polar o-Hf$_{0.5}$Zr$_{0.5}$O$_{2}$ with 6.25% of the cations replaced by Er and 1.56% of the O sites left vacant as compensation, (001) layer strained biaxially by +2%, random alloy modelled by a single Hf$_{15}$Zr$_{15}$Er$_{2}$O$_{63}$ SQS, no domain walls, long axis as 1 and polarization direction as 3, fluorite taken as the nonpolar reference by LDA (remark: not checked against measurements) -> piezoelectric constant e33 -1.99 C/m², piezoelectric constant e31 -1.88 C/m², piezoelectric constant e32 -1.61 C/m², piezoelectric constant e15 -0.36 C/m², piezoelectric constant e24 0.56 C/m²
wurtzite Ga$_{0.75}$Sc$_{0.25}$N alloyed with B at 2.08% of the cation sites, no applied stress, one SQS realization with cell contents Ga$_{35}$Sc$_{12}$BN$_{48}$, uniformly poled (one domain) by HSE06 (remark: not checked against measurements) -> piezoelectric constant e33 1.47 C/m², piezoelectric constant e31 -0.50 C/m², piezoelectric constant e15 -0.24 C/m², piezoelectric constant e31,f of a clamped film -1.14 C/m²
Zn/Zr co-substituted wurtzite AlN with cation-site fractions of 16.7% Zn and 16.7% Zr, (0001) monodomain film, in-plane biaxial strain +1%, a single quasi-random Al$_{32}$Zn$_{8}$Zr$_{8}$N$_{48}$ configuration by LDA (remark: not checked against measurements) -> piezoelectric constant e33 2.65 C/m², piezoelectric constant e31 -0.71 C/m², piezoelectric constant e15 -0.29 C/m², piezoelectric constant e31,f of a clamped film -2.17 C/m²
polar o-ZrO$_{2}$ with 18.8% of the cations replaced by Sb and 4.69% of the O sites left vacant as compensation, mechanically free, single Zr$_{26}$Sb$_{6}$O$_{61}$ SQS, monodomain, long axis as 1, polarization as 3, sign of P taken from the fluorite reference by PBEsol (remark: not checked against measurements) -> piezoelectric constant e33 -0.95 C/m², piezoelectric constant e31 -1.49 C/m², piezoelectric constant e32 -1.32 C/m², piezoelectric constant e15 -0.39 C/m², piezoelectric constant e24 0.49 C/m²
polar orthorhombic (Pca21) Hf0.25Zr0.75O2 with uncompensated vacancies on 6.25% of the O sites, stress-free, one quasi-random Zr24Hf8O60 cell, single domain, axis 1 the long one and 3 along the polarization as counted from fluorite by r²SCAN (remark: not checked against measurements) -> piezoelectric constant e33 -1.94 C/m², piezoelectric constant e31 -1.54 C/m², piezoelectric constant e32 -1.70 C/m², piezoelectric constant e15 -0.25 C/m², piezoelectric constant e24 0.63 C/m²
Gd,Ta-codoped polar orthorhombic Hf$_{0.5}$Zr$_{0.5}$O$_{2}$ (Pca2₁) with 3.12% Gd and 3.12% Ta on the cation sites, mechanically free, single Hf$_{15}$Zr$_{15}$GdTaO$_{64}$ SQS, monodomain, long axis as 1, polarization as 3, sign of P taken from the fluorite reference by r²SCAN (remark: not checked against measurements) -> piezoelectric constant e33 -1.45 C/m², piezoelectric constant e31 -2.06 C/m², piezoelectric constant e32 -1.70 C/m², piezoelectric constant e15 -0.32 C/m², piezoelectric constant e24 0.69 C/m²
wurtzite AlN with In on 4.17% of the cation sites, stress-free, one quasi-random Al46In2N48 cell, single domain by r²SCAN (remark: not checked against measurements) -> piezoelectric constant e33 1.42 C/m², piezoelectric constant e31 -0.58 C/m², piezoelectric constant e15 -0.31 C/m², piezoelectric constant e31,f of a clamped film -0.97 C/m²
Pca2_1 ZrO$_{2}$:(Al,Gd) with 3.12% Al and 3.12% Gd on the cation sublattice and 1.56% charge-compensating V_O on the O sublattice, mechanically free, single Zr$_{30}$AlGdO$_{63}$ SQS, monodomain, long axis as 1, polarization as 3, sign of P taken from the fluorite reference by LDA (remark: not checked against measurements) -> piezoelectric constant e33 -1.84 C/m², piezoelectric constant e31 -1.15 C/m², piezoelectric constant e32 -1.68 C/m², piezoelectric constant e15 -0.10 C/m², piezoelectric constant e24 0.89 C/m²